First-principles data

We ran r²SCAN+rVV10 on the P21/c phase of Hf0.5Zr0.5O2 (film constrained in plane to the (111) net of the polar phase, biaxially strained by -2%, own lowest-energy orientation, alloy modeled by one Hf16Zr16O64 SQS) (remark: the monoclinic phase is strongly distorted) and found that its mass density ρ is 8.032 g cm⁻³ and its effective phonon frequency of the polar modes is 320 1/cm.
When solid In(CH2SiMe3)3 (CH2SiMe3 has SMILES C[Si](C)(C)[CH2-]) (P-1 phase, molecular solid, 2 formula units in each primitive cell) is calculated with rev-vdW-DF2, the ρ_calc is 1.351 g cm⁻³ and the lowest zone-centre optical phonon wavenumber is 38 1/cm.
We ran r²SCAN+rVV10 on tetragonal (P42/nmc) HfO2 with Ce on 6.25% of the cation sites (clamped to the polar phase's (001) plane at -2% biaxial strain, in its own lowest orientation, one quasi-random Hf30Ce2O64 cell) and found that its mass density ρ is 10.420 g cm⁻³ and its effective phonon frequency of the polar modes is 162 1/cm.
We ran r2SCAN meta-GGA on amorphous Ir45Ta55 (remark: not checked against measurements; a learned potential made the glass) and found that its density is 18.39 g/cm³ and its rough bulk modulus is 260 GPa.
When the tetragonal (P42/nmc) phase of HfO2 doped with Ba on 6.25% of cation sites, with 3.12% of the O sites vacant for charge compensation (film constrained in plane to the (001) net of the polar phase, biaxially strained by +2%, own lowest-energy orientation, alloy modeled by one Hf30Ba2O62 SQS) is calculated with r²SCAN+rVV10 (remark: the tetragonal cell is distorted, and is tetragonal only on average), the mass density ρ is 9.885 g cm⁻³ and the effective phonon frequency of the polar modes is 250 1/cm.
When wurtzite Al0.75Sc0.25N with Zr on 6.25% of the cation sites and compensating vacancies on 2.08% of the cation sites ((0001) film at -3% biaxial strain, one quasi-random Al32Sc12Zr3N48 cell) is calculated with r²SCAN+rVV10, the mass density ρ is 3.646 g cm⁻³, the effective polar phonon frequency perpendicular to the c axis is 629 1/cm and the effective frequency of polar phonons polarised along c is 495 1/cm.
We ran r²SCAN+rVV10 on monoclinic (P21/c) ZrO2 with Er on 6.25% of the cation sites and compensating vacancies on 1.56% of the O sites (clamped to the polar phase's (001) plane at +2% biaxial strain, in its own lowest orientation, one quasi-random Zr30Er2O63 cell) and found that its mass density ρ is 5.946 g cm⁻³ and its effective phonon frequency of the polar modes is 346 1/cm.
We ran r²SCAN+rVV10 on HfO2 in the tetragonal P42/nmc phase with 6.25% lanthanum and 6.25% niobium substitution on the cation sublattice (fully relaxed, single Hf28La2Nb2O64 SQS) (remark: the tetragonal cell is distorted, and is tetragonal only on average) and found that its mass density ρ is 9.962 g cm⁻³ and its effective phonon frequency of the polar modes is 222 1/cm.
When solid Ti(C9H15N2)(C5H4tBu)Cl2 (C9H15N2 has SMILES CC(C)c1cc(C(C)C)[n-]n1) (C2/c phase, molecular solid, 4 formula units in each primitive cell) is calculated with rev-vdW-DF2, the ρ_calc is 1.341 g cm⁻³ and the cell edge length parallel to the unique axis is 10.487 angstrom.
We ran r²SCAN+rVV10 on wurtzite GaN with Gd on 33.3% of the cation sites ((0001) film at +3% biaxial strain, one quasi-random Ga32Gd16N48 cell) and found that its mass density ρ is 6.778 g cm⁻³, its effective polar phonon frequency perpendicular to the c axis is 432 1/cm and its effective frequency of polar phonons polarised along c is 365 1/cm.
We ran r²SCAN+rVV10 on wurtzite Al0.67Sc0.33N with 8.33% B on the cation sublattice ((0001) layer biaxially strained by -2%, one Al28Sc16B4N48 quasirandom cell, no configurational averaging) and found that its mass density ρ is 3.433 g cm⁻³, its effective polar phonon frequency perpendicular to the c axis is 615 1/cm and its effective frequency of polar phonons polarised along c is 465 1/cm.
We ran r²SCAN+rVV10 on polar orthorhombic (Pca21) HfO2 with Lu on 18.8% of the cation sites and compensating vacancies on 4.69% of the O sites (stress-free, one quasi-random Hf26Lu6O61 cell) (remark: the polar phase is strongly distorted; a more distorted form of the stress-free polar phase is lower) and found that its mass density ρ is 10.281 g cm⁻³ and its effective phonon frequency of the polar modes is 270 1/cm.
We ran r²SCAN+rVV10 on monoclinic (P21/c) ZrO2 with Sc on 6.25% of the cation sites and compensating vacancies on 1.56% of the O sites (clamped to the polar phase's (001) plane at +3% biaxial strain, in its own lowest orientation, one quasi-random Zr30Sc2O63 cell) and found that its mass density ρ is 5.589 g cm⁻³ and its effective phonon frequency of the polar modes is 341 1/cm.
When tetragonal (P42/nmc) ZrO2 (clamped to the polar phase's (001) plane at +2% biaxial strain, in its own lowest orientation) is calculated with r²SCAN+rVV10 (remark: the tetragonal cell is distorted, and is tetragonal only on average), the mass density ρ is 5.808 g cm⁻³ and the effective phonon frequency of the polar modes is 355 1/cm.
We ran GGA-PBEsol on randomly placed interstitial C atoms in RuAl (Pm-3m) (2.8 per 100 lattice sites) and found that its ρ_calc is 7.95 g cm⁻³ and its volume change relative to the perfect crystal with the same number of lattice sites (uncertainty at least 0.5 percentage points) is 1.9 %.
When Al3Ni in the amorphous state (amorphized by a melt-quench cycle) is calculated with GGA-PBEsol (remark: not fully relaxed; a learned potential made the glass), the dens. is 3.95 g cm⁻³ and the volume change from the Pnma crystal with as many atoms (uncertain by 0.5 points or more) is 2.0 %.
We ran r2SCAN meta-GGA on the amorphous phase of Ni50Zr50 (nonmagnetic calculation) (remark: not checked against measurements; a learned potential made the glass) and found that its material density is 7.52 g cm⁻³ and its density of states at the Fermi level is 0.84 states/(eV atom).
When randomly distributed Ti vacancies in Al3Ti (I4/mmm) (D0₂₂ structure, 12.0 defects per 100 lattice sites, i.e. 48% of the Ti sublattice) is calculated with GGA-PBEsol (remark: many defects may have changed form on relaxing; a cell changed shape, which a film might not allow), the ρ_calc is 2.90 g cm⁻³ and the volume change relative to the perfect crystal with the same number of lattice sites (uncertainty at least 0.5 percentage points) is -2.7 %.
When gadolinium-doped HfO2, monoclinic P21/c polymorph, 12.5% cation-site substitution, 3.12% of O sites vacant as compensation (film constrained in plane to the (001) net of the polar phase, biaxially strained by +2%, own lowest-energy orientation, alloy modeled by one Hf28Gd4O62 SQS) is calculated with r²SCAN+rVV10, the mass density ρ is 9.742 g cm⁻³ and the effective phonon frequency of the polar modes is 330 1/cm.
When Y/Ta co-substituted Pca2₁ ZrO2 (Y on 6.25% of cation sites, Ta on 6.25% of cation sites) ((001) layer biaxially strained by 0%, one Zr28Y2Ta2O64 quasirandom cell, no configurational averaging) is calculated with r²SCAN+rVV10, the mass density ρ is 6.282 g cm⁻³ and the effective phonon frequency of the polar modes is 301 1/cm.
When randomly distributed V vacancies in VSi2 (P6_222) (V-site fraction 17%, overall site fraction 5.8/100) is calculated with GGA-PBEsol, the ρ_calc is 4.41 g cm⁻³ and the volume change relative to the perfect crystal with the same number of lattice sites (uncertainty at least 0.5 percentage points) is -1.2 %.
We ran r²SCAN+rVV10 on wurtzite AlN with Mg on 25% of the cation sites and Ta on 12.5% of the cation sites ((0001) film at -2% biaxial strain, one quasi-random Al30Mg12Ta6N48 cell) and found that its mass density ρ is 4.470 g cm⁻³, its effective polar phonon frequency perpendicular to the c axis is 632 1/cm and its effective frequency of polar phonons polarised along c is 568 1/cm.
We ran r²SCAN+rVV10 on fluorosilicate glass (SiOF) with 7% F (remark: the glass is a bond-switching model) and found that its material density is 2.20 g cm⁻³.
We ran GGA-PBEsol on randomly distributed Mo vacancies in Mo3Si (Pm-3n) (Mo-site fraction 8%, overall site fraction 6.2/100) and found that its ρ_calc is 8.72 g cm⁻³ and its volume change relative to the perfect crystal with the same number of lattice sites (uncertainty at least 0.5 percentage points) is -2.6 %.